Calculated properties

## a-InGaZnO4 (6.9 OH/nm²), O atom (in MoO2; bonded to Mo; accepting an H bond from O; one of 2 alike) of the adsorbed product of the step O-H* + O-MoO2Cl* → (O)2MoO2* + HCl (earlier: MoO2Cl2 binds at O-H and loses Cl as HCl), surface coverage 0.86 nm⁻²
PBEsol ΔSCF on r2SCAN+rVV10 geometries results
remark: not checked against measurements; one small patch, and a learned potential made the glass; the surface is metastable, as it has a lower form; the product may have lower forms
core-level O 1s binding-energy shift (relative to O bonded to Mo in gaseous MoO2Cl2): -3.12 eV